Computed values

* α-OSn: LDA (VWN) density of states within about 0.2 eV of the Fermi level 0.051 states/eV per atom
* InN₂Sc, (110) thin film, ~9 Å slab cut parallel to {100} of the cubic parent structure, with Ga occupying the outermost Sc sites: DFT-PBEsol mean distance to the nearest neighbour 2.188 Å, height between the outermost atoms 6.976 Å, distance from a replaced site to the nearest atom of the rest of the film 2.025 Å
* beta-tin-type InSb(100) [#119], 11.9 Å thick film: DFT-r2SCAN (remark: doubtful) density of states at the Fermi level 0.413 states/eV per atom
* CoCuGeSi [#26]: PET-OMat-S (machine-learned potential) (remark: without LO-TO splitting) highest zone-center phonon 375 cm-1
* AlGaIn₂O₆ [#6]: PBE+D3(BJ) electron effective mass 0.22 m_e
* CuPt, (112̄0) thin film, ~10 Å slab cut parallel to {110} of the cubic parent structure, with Ag occupying the outermost Cu sites: RPBE work function 4.5 eV
* BaSrO2 [R-3m], (11-20) surface, 5.7 Å film: vdW-DF-cx electron affinity 0.9 eV
* open-framework Si (Si24) [#63], (001) surface, H-passivated thin film, t = 6.3 Å: DFT-r2SCAN electron affinity 3.7 eV
* Co₄GeSi [#11]: DFT-PBEsol magnetic moment 0.2 μB/atom
* Ti2GeO6 [C2]: DFT-PBEsol (remark: doubtful) lattice constant a 9.237 Å, lattice constant c 5.947 Å, mean distance from Ge to its 4 nearest neighbours 1.749 Å
* Sn2SiGe3 [P3m1], neutral Si vacancy (next to 4 Sn), 36-atom cell: WC (remark: doubtful) net spin moment of the cell 0.146 μB, largest spin moment on one atom 0.023 μB
* HfSi₄Ti [#38], neutral silicon-site vacancy (V_{Si}) (site 3 of 4), 30 atoms/cell: DFT-PBEsol mean outward shift of the defect site's first shell of neighbours -0.017 Å, largest shift of a host atom 0.087 Å
* P-Cu₂S₄W, 2D form, thickness of 3 layers: PBE+D3(BJ) cleavage energy 0.4 J/m2
* CdMgSeTe [#24]: PET-OMat-S (machine-learned potential) transverse speed of sound in a polycrystal 1.776 km/s, elastic Debye temperature 187.4 K
* PdPtSi₂ [#26]: DFT-PBE lattice constant a 3.552 Å, lattice constant b 6.080 Å, lattice constant c 5.637 Å
* MoN₅Ta₂W₂ [#156], neutral nitrogen-site vacancy (V_{N}) (site 4 of 5), 40-atom supercell, elemental reference states: PET-MAD-S 1.6 (machine-learned potential) formation energy 1.8 eV